Calculated properties

crystal, system, theory, remark, result
the reaction Ru(acac)3* → Ru(acac)2* + acac* on Ru(10-15) precovered with 5.9 NH per nm², "1.69 nm² cell, acac: acetylacetonate", r²SCAN+rVV10//rev-vdW-DF2, "the same calculation in rev-vdW-DF2 missed its lab check on clean surfaces' barriers; the layer rearranges into a higher form than its reference, and a lower one may exist; the search may have missed a lower arrangement of the layer", activation barrier from the adsorbed reactant 0.36 eV; energy of the transition state relative to the gas-phase reactant -2.76 eV
reaction Ir(MeCp)(cod)* → Ir(cyclo[C(CH2)CHCHCHCH])(cod)* + H* on Ir(211) precovered with 1.1 (MeCp) per nm², "1.82 nm² cell, cod: 1,5-cyclooctadiene", r²SCAN+rVV10//rev-vdW-DF2, "the same calculation in rev-vdW-DF2 missed its lab check on clean surfaces' barriers; an adsorbate's ring lies on the surface, and has nearly left its metal", activation barrier from the adsorbed reactant 0.23 eV
reaction Rh(cod)(Cp)* → Rh(Cp)* + cod* on Rh(211) precovered with 7.9 O per nm², "1.78 nm² cell, cod: 1,5-cyclooctadiene", RPBE//rev-vdW-DF2, "the surface itself rearranges; the layer rearranges into a higher form than its reference, and a lower one may exist; an adsorbate's ring lies on the surface, and has nearly left its metal; DFT didn't follow the whole path; the reactant is unbound in this method, so this means little; the top lies below the separated reactants or products", activation barrier from the adsorbed reactant -1.04 eV
MoO2F2(ads) → MoOF2(ads) + O(ads) on Mo(110) at a Si precoverage of 10.7 nm⁻², periodic surface cell of 1.12 square nanometres, RPBE//rev-vdW-DF2, "the surface itself rearranges; an adsorbed state may be short-lived; the barrier may be too high, as the path starts above the reactants' lowest state", activation barrier from the adsorbed reactant 1.12 eV